DFT results

Crystal & Case & Functional & Remark & E$_{seg}$ relative to the film center (negative favors segregation) [eV per N] \\
\hline
free-standing ($\bar{1}$11) slab of monoclinic (P21/c) ZrO$_{2}$ with 6 cation layers & bare, doped with 2 N for O and 1 O vacancy per 44 Å² cell, dopants in the second cation layer & PBEsol on r2SCAN+rVV10 geometries & the same calculation in r2SCAN+rVV10 missed its lab check; includes a move of the O vacancy to the surface & -0.450 \\